DFT results

Q: What does r2SCAN give for Cl at an interstitial site in NTi2 (space group P42/mnm) (energetically preferred kick-out site, Cl on the N site with the N atom pushed off-lattice, Cl coordinated by 6 Ti)?
A: The lowest of the three local vibrational mode energies of Cl (host atoms fixed) is 44 meV, the Cl LVM energy (middle of 3 modes, fixed host) is 49 meV and the highest Cl vibrational frequency ħω in the rigid-lattice approximation is 52 meV.